Simulation summary

Task: estimate the DFT-PBEsol result for FeNiTe2 [P-3m1, No. 164] ((11-20)-plane biaxial strain: -3.6%).
Answer: cell volume per atom 16.4 A^3/atom

Task: estimate the MACE-MPA-0 (machine-learned potential) result for CaMn2PAs [P3m1, No. 156].
Answer: bulk modulus B0 62 GPa